First-principles data

compound & space group & theory & remark & enthalpy of mixing ΔH_mix from the P4/nmm end members TiAg2 and TiAu2 [meV/atom] \\
\hline
orthorhombic Ti2AgAu3 & Imma & GGA-PBEsol & doubtful: the cell and its end members may not have kept one structure & -52.65 \\